## MnNi6 [C2/m]
DFT (LDA) results
magnetic moment: 0.71 μB/atom

## TiNi7 [P-6m2]
AM05 results
magnetic moment: 0.13 μB/atom

## VSn2Pt2Se10 [P-3m1]
r2SCAN+D3(BJ) results
magnetic moment: 0.08 μB/atom

## LaY2Co4Ga2 [C2/m], +2.25% uniaxial strain along [001]
WC results
magnetic moment: 0.30 μB/atom

## CsOsF6 [R-3m], ε_[1-100] = +0.5%, uniaxial
AM05 results
magnetic moment: 0.38 μB/atom

## La2MnIr4As3 [P-4m2]
PBEsol+SOC results
remark: not the ground state
magnetic moment: 0.21 μB/atom

## CoNi4Al5 [P3m1], -3.6% biaxial strain in the (0001) plane, other dimensions held
DFT (r2SCAN) results
magnetic moment: 0.18 μB/atom

## CrRh2Pb [I4/mmm]
optB88-vdW results
magnetic moment: 0.00 μB/atom

## Cu2FeSnS4 [Fmm2]
DFT (PBEsol) results
magnetic moment: 0.00 μB/atom

## CeP5 [P21/m]
hybrid DFT (HSE06) results
magnetic moment: 0.17 μB/atom

## CoPd4Zn [P4/mmm]
SCAN+rVV10 results
magnetic moment: 0.46 μB/atom

## Fe2InGa3Se8 [C2], spins ferromagnetic
DFT (r2SCAN) results
magnetic moment: 0.57 μB/atom

## TaRuCoGa [P-42m]
HSE03 results
magnetic moment: 0.26 μB/atom

## ordered CrCo2Sn0.75Si0.25 [R-3m]
DFT (r2SCAN) results
magnetic moment: 1.01 μB/atom

## Hf4Ru3Co [Pmmm], -0.5% biaxial strain in the (001) plane
DFT (PBEsol) results
magnetic moment: 0.08 μB/atom

## MnNi5Zn6 [Immm]
DFT (PBEsol) results
magnetic moment: 0.28 μB/atom